oxygen vacancy near the a-HfO₂/a-Al₂O₃ interface, 0.9 Å into the amorphous Al2O3 from interface 1, total charge 0, reaction: the O vacancy + H2 → 2 H on its cations | r2SCAN+rVV10 (remark: one path at one site in one model; not checked against measurements) | activation barrier in the forward direction: 0.16 eV
bare RuAl(110) surface, Hf atom (bonded to 4 Cl, and to Al of the surface) of intact adsorbed HfCl4, adsorption density 1.00 nm⁻² | PBEsol ΔSCF on r2SCAN+rVV10 geometries (remark: not checked against measurements; at best metastable, as a reacted form is lower; less sure for a transition metal in a compound) | work-function-corrected Hf 4f7/2 binding energy shift vs. Hf with 4 bonded Cl neighbours in HfCl₄ vapour (Φ of the adsorbate-free surface added): -3.69 eV
fcc Ba | RPBE + Boltzmann transport with electron-phonon scattering (remark: the same calculation in r2SCAN missed its lab check on Hall coefficients for a constant mean free path; the lattice has imaginary phonons at 295 K in one or more functionals) | initial slope dρ_H/dB of the ordinary Hall resistivity at 295 K (negative if electron-like): 40.9 ×10⁻¹⁰ m³/C | lattice-scattering-limited Hall mobility at 295 K: 65 cm² V⁻¹ s⁻¹
polar Pca2₁ phase of Hf₀.₅Zr₀.₅O₂ with 6.25 cat.% Y and compensating vacancies on 1.56% of O sites, film orientation (001), biaxial strain -1%, one Hf₁₅Zr₁₅Y₂O₆₃ SQS, switching path: uniform, via Pbcm, oxygen through the cation planes | DFT-r2SCAN (remark: not checked against measurements) | polarisation switching barrier: 156.3 meV per formula unit | energy offset of the reversed-polarization state from the starting state, without dopant migration: 3.2 meV per formula unit | spontaneous polarization Ps (half the switched charge along c): 67.1 μC/cm²
HF attack on a Zr(OH)₂F-OZr(OH)₃ cluster representing ZrO₂ with Zr–O bond rupture in aqueous medium, plus 3 explicit H2O, etchant conc. 1 M, route beginning with attachment of the incoming group to the metal | B3LYP-D4/C-PCM (remark: this method missed its lab check; another path, with a much lower barrier, may be taken instead; the metal has fewer neighbors than in many solids, so may react far more easily than its film; the metal may hold too few waters; ωB97M-V's barriers on metals are below measured ones; forms with a further bridge, which can be much lower, were left out) | Gibbs free energy rise ΔG (25 °C, between the two barrier-defining points of ωB97M-V): 40.5 kJ mol⁻¹
amorphous mixed oxide of indium, gallium and zinc in the atomic proportions 2:1:2, Ga atom (bonded to 4 O; 3.70 Å from the defect) at interstitial H (charge -1; as H on metal; nearest metals Ga at 1.7 Å, In at 1.9 Å, In at 3.0 Å, Ga at 3.0 Å and In at 3.2 Å) | HSE06 on r2SCAN geometries (remark: such values missed their lab check; a learned potential made the glass; usually not the lowest form at this charge) | C_Q(⁷¹Ga): 21.5 MHz
HNEt2 adsorbed on bare Ir(111), molecularly adsorbed at 0.98 per nm² | r2SCAN+rVV10 | length of the shortest adsorbate-to-surface N-Ir bond: 2.19 Å | largest change in C–N bond distance upon adsorption: 0.040 Å | largest change in C–H bond distance upon adsorption: -0.013 Å
ilmenite modification of GdAlO₃, unstressed | DFT (LDA) (remark: not checked against measurements; the ilmenite-type cell's phonons weren't tested) | excess energy over the perovskite form: 1156.4 meV per formula unit
near-surface O migration away from the bulk at Al-terminated θ-CuAl₂(001), θ_O = 1.4 nm⁻², IS: lowest subsurface minimum at depth ≤ 2.15 Å, FS: lowest on-surface minimum | BEEF-vdW on rescaled rev-vdW-DF2 geometries (remark: not checked against measurements) | overall activation barrier Ea (not ZPE-corrected): 0.87 eV
amorphous mixed oxide of indium, gallium and zinc in the atomic proportions 2:1:3, In atom (neighbours O at 2.09, 2.11, 2.11, 2.14 and 2.22 Å; nearest metal Zn at 3.15 Å; 2.44 Å from the defect) at an O vacancy (charge +1; the missing O was bonded to 2 In, 1 Ga and 1 Zn; nearest metals In at 2.4 Å, In at 2.4 Å, Zn at 2.5 Å, Ga at 2.7 Å and Ga at 3.2 Å) | LAK on r2SCAN geometries (remark: not checked against measurements; a learned potential made the glass; it may ionize in a larger cell; the isotropic part lacks core polarization; this form is never the stable one in HSE06) | isotropic part of the ¹¹⁵In hyperfine tensor: 155 MHz | ¹¹⁵In A-tensor principal value (smallest by absolute value): 150 MHz | principal hyperfine parameter Aii of ¹¹⁵In (second largest in magnitude): 151 MHz | ¹¹⁵In A-tensor principal value (largest by absolute value): 163 MHz
one Sb atom on suspended single-layer 1T-PtSe₂ with a closest-spaced pair of V_Se, one per face, at the saddle point for penetration through the sheet | r2SCAN+rVV10 | distance of the atom from the monolayer mid-plane: 0.76 Å | Bader charge on the Sb atom: 0.84 e | Hirshfeld spin moment of Sb: 0.00 Bohr magnetons | net magnetic moment (spin): 1 Bohr magnetons | shortest Sb–Pt interatomic distance: 2.48 Å | shortest Sb–Se interatomic distance: 2.63 Å
zinc-blende SiC, N atom occupying a C lattice site (NC), defects of charge +1 at 1 × 10²⁰ cm⁻³, no scattering by free electrons or holes | HSE06 (partly with r2SCAN force constants) + T-matrix and Boltzmann transport (remark: the same calculation in r2SCAN missed its lab check on dopants that give free carriers; the change in the bonds probably reaches beyond the atoms calculated) | mean phonon-defect scattering rate τ⁻¹ at 2 THz from the mass perturbation VM alone: 0.00033 ns⁻¹ | mean phonon-defect scattering rate τ⁻¹ at 3 THz from the mass perturbation VM alone: 0.0017 ns⁻¹ | mean phonon-defect scattering rate τ⁻¹ at 4 THz from the mass perturbation VM alone: 0.0058 ns⁻¹ | mean phonon-defect scattering rate τ⁻¹ at 6 THz from the mass perturbation VM alone: 0.035 ns⁻¹ | mean phonon-defect scattering rate τ⁻¹ at 8 THz from the mass perturbation VM alone: 0.16 ns⁻¹ | mean phonon-defect scattering rate τ⁻¹ at 12 THz from the mass perturbation VM alone: 0.23 ns⁻¹